{"formula": "monoclinic Mg2FeTi3N6", "sg": "P21/m, monoclinic", "xc": "DFT-r2SCAN", "ρ [g/cm^3]": 4.75, "energy relative to competing phases [meV atom⁻¹]": 19, "cohesive energy per atom [eV/atom]": 5.62, "electronic density of states at the Fermi level N(E_F) [per eV per atom]": 0.11}
{"formula": "trigonal Pb7GdTh8Cl48", "sg": "P-3, trigonal", "xc": "r2SCAN+rVV10", "remark": "the magnetic order is undecided", "net magnetization [Bohr magnetons per atom]": 0.11}
{"formula": "Pa3AsN4", "sg": "R-3m", "xc": "DFT-r2SCAN", "ρ [g/cm^3]": 10.57, "energy relative to competing phases [meV atom⁻¹]": -65, "cohesive energy per atom [eV/atom]": 7.05}
{"formula": "orthorhombic lanthanum tantalum oxynitride (LaTaON2)", "sg": "Pna21, orthorhombic", "xc": "DFT-r2SCAN", "bulk modulus B [GPa]": 196}
{"formula": "tetragonal TaGa2Al", "sg": "I-4m2, tetragonal", "xc": "r2SCAN+rVV10", "shear modulus G [GPa]": 107, "Young's modulus [GPa]": 260}
{"formula": "tetragonal Hg3Zn3Se4S2", "sg": "P-4m2, tetragonal", "xc": "r2SCAN+rVV10", "V/N [A^3/atom]": 24.3}
{"formula": "orthorhombic BaSiH4(100)", "sg": "Pnma, orthorhombic", "xc": "DFT-r2SCAN", "surface energy per unit area [J m⁻²]": 0.12}
{"formula": "cubic ordered Sn0.0625Ge0.25Si0.6875", "sg": "F-43m, cubic", "xc": "the study of doping limits (r2SCAN+rVV10, against HSE06's band edges)", "p-type doping limit above the VBM [eV]": -1.46, "n-type doping limit below the conduction band minimum [eV]": -0.78}
{"formula": "RhTaO4", "sg": "Cmmm", "xc": "DFT-r2SCAN", "V/N [A^3/atom]": 11.2}
{"formula": "monoclinic InGaO2(OH)2(100)", "sg": "P21/m, monoclinic", "xc": "HSE06, as a correction to r2SCAN+rVV10", "ionisation potential at the HSE06 level [eV]": 8.43, "hybrid-functional (HSE06) electron affinity at the most stable facet [eV]": 3.96}
{"formula": "tetragonal MgAu2(110)", "sg": "I4/mmm, tetragonal", "xc": "DFT-r2SCAN", "surface energy per unit area [J m⁻²]": 0.78}
{"formula": "hexagonal Zr3Mo2Si3C(0001)", "sg": "P63/mcm, hexagonal", "xc": "DFT-r2SCAN", "vacuum work function [eV]": 3.68}